According to r2SCAN with HSE06 band edges, Ba2BN2F (Pnma) (remark: only lower bounds) has an n-type Fermi-level limit below the conduction band edge of -0.22 eV.
At the r2SCAN with HSE06 band edges level, β-Mg2P2O7 (C2/m) (remark: only lower bounds) shows an n-type Fermi-level limit below the conduction band edge of 2.30 eV.